low-density a-InGaZnO₄ (ρ = 4.75 g/cm³), O atom (neighbours Zn at 1.84 Å (which has 4 O), Ga at 1.92 Å (4 O), In at 2.08 Å (5 O); 3.6 Å from the defect) at interstitial H (charge -1; as H on metal; nearest metals Ga at 1.7 Å, In at 2.0 Å, In at 2.4 Å, In at 3.2 Å and Ga at 3.4 Å) by LAK ΔSCF on r2SCAN geometries (remark: not checked against measurements; a learned potential made the glass; usually not the lowest form at this charge; without the cell's charged background, about 0.2 eV higher per unit of positive charge) -> core-level O 1s binding-energy shift (relative to its element's mean in the defect-free film) -0.49 eV